CoNb4PdTi6 [I4/mmm, tetragonal]
functional: MACE-MPA-0 (machine-learned potential)
V/N: 16.6 Å3/atom

O8SnZn6 [Fm-3m, cubic]
functional: SevenNet-l3i5 (machine-learned potential)
lowest zone-center optical phonon frequency (negative if imaginary): 31.09 cm-1

NaBiTi2O6 [Pmm2]
functional: SevenNet-l3i5 (machine-learned potential)
lowest zone-center optical phonon frequency (negative if imaginary): 75.00 cm-1

cassiterite (tin dioxide)
functional: r2SCAN
lattice parameter a: 4.766 Å
unit-cell parameter c: 3.208 Å
density: 6.869 g/cm³
mean distance to the closest neighbouring atom: 2.062 Å
min. O–1NN distance: 2.062 Å
longest O bond length in the first coordination shell: 2.070 Å
experiment: a = 4.737, c = 3.186 Å (rutile, 298 K), density = 6950 kg/m³, or 6.95 g/cm³ (tetragonal, 293 K)

AlIn2N4Sc [R-3m, rhombohedral], +1.2% biaxial strain in the (0001) plane
functional: PBEsol on HSE06 bands + spin-orbit coupling
one-third of the trace of the electron mobility tensor at 300 K: 839.3 cm²/(V s)
average electron mobility μ_e parallel to the strain plane at 300 K: 801.1 cm²/(V s)
electron mobility μ_⊥ (perpendicular to the strained plane, T = 300 K): 915.8 cm²/(V s)
hole mobility μ_h at 300 K (averaged over directions): 49.65 cm²/(V s)
average hole drift mobility in the plane of strain at 300 K: 30.75 cm²/(V s)
p-type carrier mobility at 300 K, perpendicular to the plane of applied strain: 87.44 cm²/(V s)

Be2Si2Bi3Sb [C2]
functional: SevenNet-l3i5 (machine-learned potential)
V/N: 27.5 Å3/atom

SnGeSiO6 [P312]
functional: HSE06
formation energy from the elements: -2.03 eV atom⁻¹

InAl3N4 [P3m1], +1% uniaxial strain along [0001]
functional: PET-MAD-S 1.6 (machine-learned potential)
V/N: 11.7 Å3/atom